Calculated properties

NaAs4O6Br (P6/mmm)
functional: r²SCAN+rVV10
lowest optical vibration at Γ: -89 cm⁻¹
highest vibration at Γ, with the longitudinal shift: 818 cm⁻¹

potassium beryllium fluoride K₃Be₂F₇ (P2₁/c, #14)
functional: r²SCAN+rVV10
lowest optical vibration at Γ: 50 cm⁻¹
highest vibration at Γ, with the longitudinal shift: 963 cm⁻¹